Computed values

- trigonal Al₂AgAu₂Ca(101̄0) surface (P3̄m1), 7.7 Å film: r2SCAN+SOC E_vac − EF 4.24 eV
- orthorhombic Ge₃C(010) surface (Imm2), 11.8 Å film: r²SCAN E_vac − EF 4.72 eV
- hexagonal VTiC₂(112̄0) surface (P6₃/mmc), 4.5 Å film: GGA-PBEsol E_vac − EF 3.96 eV
- Pt5Cu4 (I4/mmm), (100) surface, 8.1 Å film: HSE06 E_vac − EF 4.97 eV
- orthorhombic MnSc₃C₃(001) surface (Cmcm), 11.7 Å film: BEEF-vdW E_vac − EF 3.82 eV
- Sn₃Ba, (0001) slab, about 8 Å thick, with Pb for the outermost Sn: GGA-PBEsol E_vac − EF 3.63 eV
- CoNiCuAl2 (P3m1), (11-20) surface, 7.8 Å film: mBEEF E_vac − EF 4.71 eV
- tetragonal Hf₄CN(100) surface (I4₁md), 7.5 Å film: r²SCAN E_vac − EF 3.55 eV
- V2Se3 (P21/m), (010) surface, 8.2 Å film: GGA-PBEsol E_vac − EF 4.86 eV
- trigonal Ga₃Fe₂(0001) surface (P3̄m1), 9.8 Å film: r²SCAN E_vac − EF 4.74 eV
- tetragonal Ga₃Nb₅(101) surface (I4/mcm), 4.5 Å film: r2SCAN+SOC E_vac − EF 4.14 eV
- tetragonal ordered Mg₂.₅Zn₀.₅Ag₂(110) surface (P4/mmm), 9.4 Å film: HSE06 (remark: doubtful) E_vac − EF 4.00 eV
- PtPd3Bi8 (R-3), (0001) surface, 11.7 Å film: MS-PBEl E_vac − EF 3.79 eV
- monoclinic Sc₂NO(001) surface (C2/c), 6.7 Å film: HISS E_vac − EF 1.86 eV
- monoclinic VNb₂Se₄(010) surface (C2/m), 3.4 Å film: r²SCAN (remark: not the ground state) E_vac − EF 4.50 eV
- tetragonal Ni₂PtRu(100) surface (I4̄m2), 7.3 Å film: GGA-PBEsol E_vac − EF 5.27 eV